Calculated properties

1. reaction Rh(C2H4)2(acac)* → Rh(C2H4)2* + acac* on Rh(111) precovered with 10.2 O per nm², 1.57 nm² cell, acac: acetylacetonate: rev-vdW-DF2 TS Rh···O distance (bond cleavage) 2.52 Å, ν$_{imag}$ of the transition state (magnitude, slab frozen) 57 cm-1, net charge on the adsorbate at the saddle point (Bader partitioning) 0.86 e, E$_{ZPE}$(TS) − E$_{ZPE}$(IS) -0.10 eV